Crystal & Symmetry & Method & Remark & ΔH$_{f}$ [eV per atom] \\
\hline
Pt2Pd3Ni3 & Pmmm & HSE06 & doubtful & -0.25 \\
TaNb2TiCo8 & P3m1 & PBEsol & - & -0.25 \\
barium copper oxide (BaCu$_{2}$O$_{4}$) & I4$_{1}$/a & MACE-MPA-0 (machine-learned potential) & - & -1.37 \\
As2 Ga2 In1 N1 & Imm2 & PBEsol+D3(BJ) & doubtful: it includes the strain energy of another functional's geometry & -0.08 \\